Computed values

CuAl3As2Se2 (P-4m2) by r²SCAN -> net magnetic moment 0.00 μB per atom
MgAuO₂ (#65) by r²SCAN -> net magnetic moment 0.00 μB per atom
Nb2Co12P7 (P-6) by r²SCAN -> net magnetic moment 0.47 μB per atom
Rb₂Ti₂Se₅ (#15) by r2SCAN+rVV10 -> net magnetic moment 0.00 μB per atom
ZnHf(BO₃)₂ (#148) by r2SCAN+rVV10 -> net magnetic moment 0.00 μB per atom
Ni₅ZrO₄(BO₃)₂ (#26) by r²SCAN (remark: the magnetic order is undecided) -> net magnetic moment 0.11 μB per atom
FePtSb4 (P21/c) by r²SCAN -> net magnetic moment 0.00 μB per atom
Mg₁₆InSn₁₅O₄₈ (#146) by r2SCANh (remark: the magnetic order is undecided) -> net magnetic moment 0.01 μB per atom
Y₅ScN₆ (#12) by r²SCAN -> net magnetic moment 0.00 μB per atom
Sr₇MnZr₈(BO₃)₁₆ (#148) by r2SCAN0 (remark: the magnetic order is undecided) -> net magnetic moment 0.06 μB per atom
Zn₃BeSe₄ (#121) by DFT-LDA -> net magnetic moment 0.00 μB per atom
HfNbC (Pmn21) by r²SCAN -> net magnetic moment 0.00 μB per atom
CuSc₅Se₄ (#87) by r2SCAN+rVV10 -> net magnetic moment 0.00 μB per atom
anti-Th3P4-type La₄Sb₃ by GGA-PBEsol -> net magnetic moment 0.00 μB per atom
SrNd2Al2O7 (I4/mmm) by r²SCAN (remark: 4f moments left out) -> net magnetic moment 0.00 μB per atom
Sm₃WO₇ (#20) by r²SCAN (remark: 4f moments left out; the magnetic order is undecided) -> net magnetic moment 0.09 μB per atom
Nd₆Pd₁₃Zn₄ (#229) by r²SCAN (remark: 4f moments left out) -> net magnetic moment 0.00 μB per atom
Li₄Pd₂Sn (#1) by r2SCAN+rVV10 -> net magnetic moment 0.00 μB per atom
HoNi2Si3 (I4/mmm) by r²SCAN (remark: 4f moments left out; the magnetic order is undecided) -> net magnetic moment 0.00 μB per atom
Co₉Si₄ (#140) by r²SCAN (remark: the magnetic order is undecided) -> net magnetic moment 0.71 μB per atom
Ti₃VC₂Sb₂ (#156) by r²SCAN -> net magnetic moment 0.00 μB per atom
Y₄In₂O (#11) by r²SCAN (remark: the magnetic order is undecided) -> net magnetic moment 0.04 μB per atom
Ba2Ag3In2 (Cmcm) by r²SCAN -> net magnetic moment 0.00 μB per atom
CuGeAsSe (#160) by HSE06+D3 -> net magnetic moment 0.00 μB per atom